Computed values

crystal	method	remark	result
gas-phase insertion Pt(MeCp)(CH3)3 + SiCl2 → Pt(SiCl2CH3)(MeCp)(CH3)2	r2SCAN-D4//ωB97X-D3(BJ)	the same calculation in ωB97M-V missed its lab check on transition metals' reaction enthalpies	ΔH_rxn at 298 K -306.0 kJ/mol
gas-phase reaction AlH2(NEtMe) → AlH2(NHMe) + C2H4	ωB97M-V//PBE0-D3(BJ)	not checked against measurements	enthalpy of reaction at 298 K 75.3 kJ/mol; reaction free energy at 298 K and 1 bar 29 kJ/mol; reaction free energy at 500 K and 1 bar -4 kJ/mol; reaction free energy at 700 K and 1 bar -36 kJ/mol
gas-phase ligand-exchange reaction Zn(CH3)2 + BH3 → ZnH(CH3) + BH2CH3	ωB97M-V//ωB97X-D3(BJ)	not checked against measurements	ΔH_rxn at 298 K -30.1 kJ/mol; reaction free energy ΔG at 100 °C and 1 bar -34.1 kJ/mol; reaction free energy ΔG at 200 °C and 1 bar -35.6 kJ/mol; reaction free energy ΔG at 300 °C and 1 bar -37.2 kJ/mol; reaction free energy ΔG at 400 °C and 1 bar -38.8 kJ/mol
gas-phase reaction SiPh(OMe)3 + NH3 → Si(NH2)(OMe)3 + C6H6	CCSD(T)//PBE0-D3(BJ)	not checked against measurements	enthalpy of reaction at 298 K -56.9 kJ/mol